First-principles data

[DFT-r2SCAN] Ti2In3 (P4/m): DOS within ~0.2 eV of EF = 0.593 states/eV per atom
[HSEsol] MgSc2Zn (P4mm), (110) surface, 8.9 Å film: DOS within ~0.2 eV of EF = 0.629 states/eV per atom
[DFT-PBEsol] LaPdZnGa2 (I-4m2): DOS within ~0.2 eV of EF = 0.686 states/eV per atom
[DFT-HSE06] Zr2Ta3Si4(010) surface (P21/c), t_film = 13.6 Å: DOS within ~0.2 eV of EF = 0.334 states/eV per atom